| crystal | space group | method | remark | result |
|---|---|---|---|---|
| MnFePtNi9 intermetallic | No. 38 | PBEsol | - | average distance d_avg from Fe to the 12 nearest atoms 2.477 Å |
| Mn3Fe2Pt3Ni4 intermetallic | No. 6 | PBEsol | not the ground state | average distance d_avg from Fe to the 12 nearest atoms 2.585 Å; average distance d_avg from Mn to the 12 nearest atoms 2.587 Å |
| CrFeB8 (chromium iron boride) | No. 10 | PBEsol | - | average distance d_avg from Fe to the 12 nearest atoms 2.131 Å; average distance d_avg from Cr to the 12 nearest atoms 2.151 Å |